HfVO4 in C2/m, no. 12; DFT-PBEsol; E_form -2.99 eV per atom
Co4Rh in I4/m, no. 87, under an applied pressure of 16 GPa; vdW-DF2; average DOS within approximately ±0.2 eV of the Fermi level 1.382 states/eV per atom; spin polarisation in the vicinity of the Fermi level -52.71 %; highest spin magnetic moment among all atomic sites 1.689 Bohr magnetons; magnetocrystalline anisotropy energy (positive for an easy axis) -0.013 meV/atom; MCA energy density (+ easy axis, − easy plane) -0.174 MJ/m³; orbital magnetic moment of the most magnetic element 0.081 Bohr magnetons
In6AlSb7 in R3m, no. 160, uniaxially strained by +1.5% along [1-100], zero transverse strain; SevenNet-0 (machine-learned potential); E(ε) − E(0) 1.445 meV/atom; uniaxial stress (+ tensile, − compressive) 0.861 GPa
Y2CoPt3Si4 in P-4m2, no. 115; vdW-DF-C09; net magnetization 0.08 μ_B/atom